formula, space group, case, functional, remark, result
Sr3PdP4, Immm, "Na substituting for Sr (8-fold site), 1 in 12", BEEF-vdW, doubtful: it includes the strain energy of another functional's geometry, energy of substitution 1.84 eV
hexagonal FrSnAs(10-10) surface, "P6_3mc, hexagonal", 14.6 Å thick, r2SCAN+rVV10+SOC, doubtful: it includes the strain energy of another functional's geometry, surface energy per unit area 0.53 J/m^2
tetragonal Sc4Rh3Cu, "P4/mmm, tetragonal", "neutral interstitial nitrogen, relative to the pure elements, supercell of 32 atoms", PBEsol, doubtful, formation energy -2.14 eV
Cu3Au-type PdCu3, -, "tantalum substitutional on palladium, sublattice concentration 1/8", r2SCAN, -, mean density of states in a window of roughly ±0.4 eV centred on EF 0.393 states/eV per atom